Computed values

At the r2SCAN level, YInN2 (P3m1, no. 156) shows an energy of formation of -0.93 eV per atom.

According to r2SCAN, Sc2ZrTi2N5 (Immm, no. 71) (no spin) has an energy of formation of -2.03 eV per atom.

At the r2SCAN level, Al23VTe12S24 (10-1) (P1, no. 1) shows a surface energy of 0.62 J/m².

According to r2SCAN, skutterudite cobalt triarsenide has an energy of formation of -0.28 eV per atom.